{"formula": "gaseous Si(NMe2)2(OMe)", "case": "name: bis(dimethylamido)(methoxo)silicon", "xc": "ωB97X-D3(BJ)", "Hirshfeld partial charge on silicon [e]": 0.34, "minimum q_Hirshfeld among the NMe₂ ligands [e]": -0.11, "highest sum of Hirshfeld atomic charges within one dimethylamido ligand [e]": -0.08, "charge on the MeO ligand from Hirshfeld population analysis [e]": -0.16, "Hirshfeld spin on Si": 0.66, "lowest Hirshfeld group spin population among the N(CH3)2 ligands": 0.11}